Simulation summary

W replacing Nb (W(Nb)) in Ir2Nb2Mg in P4/mbm (substitution level 1/12) was studied in r2SCAN+SOC, where its electronic density of states near the Fermi level (within about 0.4 eV) equals 0.589 states/eV per atom.
Within HSE06, a neutral In antisite on the Pd site (In(Pd)) in In3Pd4Hf in I4/mmm (32-atom host supercell) is found to have an electronic density of states near the Fermi level (within about 0.4 eV) of 0.264 states/eV per atom.
Within vdW-DF-C09, a neutral Zr vacancy (V(Zr)) in Ga3Zr2Mg3 in Pmmm (32-atom host supercell) is found to have an electronic density of states near the Fermi level (within about 0.4 eV) of 0.370 states/eV per atom.
Within LDA, Pb replacing Ti (Pb(Ti)) in Al3TiN4 in I4/mmm (x_Pb = 20%) is found to have an electronic density of states near the Fermi level (within about 0.4 eV) of 0.278 states/eV per atom.
Within HSE06, Co substituting for In (site 1 of 2) in InSb in Cmcm (8.33% Co) is found to have an electronic density of states near the Fermi level (within about 0.4 eV) of 0.357 states/eV per atom.
Within optB88-vdW, W5Mo7Nb2 in Pm is found to have an electronic density of states near the Fermi level (within about 0.4 eV) of 0.523 states/eV per atom.
Within r2SCAN+SOC, Rh4MgSr2Ge3 in C222 is found to have an electronic density of states near the Fermi level (within about 0.4 eV) of 0.410 states/eV per atom.
CaCoO in P42/mmc was studied in HSE06 (remark: doubtful: the run may have ended in a false, metastable or unconverged electronic or spin state), where its electronic density of states near the Fermi level (within about 0.4 eV) equals 0.169 states/eV per atom, its degree of spin polarisation around EF equals -71.08 % and its largest single-site spin moment (m_max) equals 1.419 Bohr magnetons.
In replacing Pd (In(Pd)) (site 2 of 2) in Pd3PtTe8 in P-3m1 (substitution level 1/9) was studied in vdW-DF2, where its electronic density of states near the Fermi level (within about 0.4 eV) equals 0.454 states/eV per atom.
Within HSE06, Au replacing Pt (Au(Pt)) in AgPtNb6 in Pm-3 (substitution level 1/4) is found to have an electronic density of states near the Fermi level (within about 0.4 eV) of 0.883 states/eV per atom.
Within HISS, PdMnP in P31m is found to have an electronic density of states near the Fermi level (within about 0.4 eV) of 0.248 states/eV per atom, a degree of spin polarisation around EF of 23.77 % and a largest single-site spin moment (m_max) of 3.902 Bohr magnetons.
Y replacing Pt (Y(Pt)) in Cu3Au-type Pt3Ti (substitution level 1/24) was studied in HSE12s, where its electronic density of states near the Fermi level (within about 0.4 eV) equals 0.449 states/eV per atom.
Within r2SCAN, Sb substituting for Al in Al in I4/mmm (1 in 36) is found to have an electronic density of states near the Fermi level (within about 0.4 eV) of 0.363 states/eV per atom.
Pd2TeSe2S in P21 was studied in MS-PBEl, where its electronic density of states near the Fermi level (within about 0.4 eV) equals 0.345 states/eV per atom.
Within HSE06, InB4N4P in R3m is found to have an electronic density of states near the Fermi level (within about 0.4 eV) of 0.100 states/eV per atom, an arithmetic mean of the Voigt and Reuss shear moduli of 126.3 GPa, a modulus of elasticity (Hill average) of 321.4 GPa, an elastic tensor component C11 of 356.4 GPa, an elastic tensor component C12 of 147.7 GPa and an elastic tensor component C13 of 141.5 GPa.
Within SOGGA, a neutral Au vacancy (V(Au)) in Zn6Au3Ca2 in P31m (33-atom host supercell) is found to have an electronic density of states near the Fermi level (within about 0.4 eV) of 0.425 states/eV per atom.
A neutral La vacancy (V(La)) in BiLaBa in I4/mmm (30-atom host supercell) was studied in vdW-DF, where its electronic density of states near the Fermi level (within about 0.4 eV) equals 0.978 states/eV per atom.
A neutral Mo vacancy in Ta2Mo in I4/mmm (27-atom cell) was studied in OFR2, where its electronic density of states near the Fermi level (within about 0.4 eV) equals 0.934 states/eV per atom.
Nb8TaIr23 in P4/mmm was studied in HSE06, where its electronic density of states near the Fermi level (within about 0.4 eV) equals 0.301 states/eV per atom.
A neutral As vacancy (V(As)) (next to 5 Sc and 1 Ti) in TiSc4As5 in I4/m (40-atom host supercell) was studied in r2SCAN+rVV10, where its electronic density of states near the Fermi level (within about 0.4 eV) equals 0.364 states/eV per atom.
Within PBEsol, Cd replacing W (Cd(W)) in triclinic WCuO4 (substitution level 1/4) (remark: not the ground state; doubtful: the moment doesn't fit the electron count, so bands are partly filled on this k-mesh) is found to have an electronic density of states near the Fermi level (within about 0.4 eV) of 0.381 states/eV per atom, a degree of spin polarisation around EF of -5.17 %, a net spin magnetisation per cell of 1.835 Bohr magnetons and a largest single-site spin moment (m_max) of 0.796 Bohr magnetons.
Ga substituting for Si (site 4 of 5) in Ta3Si5C8 in Pm (1 in 10) was studied in optB88-vdW, where its electronic density of states near the Fermi level (within about 0.4 eV) equals 0.358 states/eV per atom.
Within PBEsol, Cu substituting for Pd in CaPt3PdB in P6/mmm (1 in 6) is found to have an electronic density of states near the Fermi level (within about 0.4 eV) of 0.424 states/eV per atom.
Within r2SCAN, a neutral O vacancy (V(O)) (4-fold site) in RhMgSr2O6 in I4/m (30-atom host supercell) (remark: not the ground state; doubtful) is found to have an electronic density of states near the Fermi level (within about 0.4 eV) of 0.257 states/eV per atom, a degree of spin polarisation around EF of -80.47 % and a net spin magnetisation per cell of 7 Bohr magnetons.